First-principles data

## In5Mg3 (space group I4/mmm, #139)
r2SCAN+rVV10 results
elongation of the equilibrium shape: 1.04
flatness of the equilibrium shape: 1
mean surface energy of the equilibrium shape: 0.64 J/m²
formation energy of a 5 nm particle: 0.022 eV per atom
sphericity of the equilibrium shape: 0.94

## Li8BaPd4 (space group I4/mmm)
DFT-r2SCAN results
net magnetic moment: 0.00 μB/atom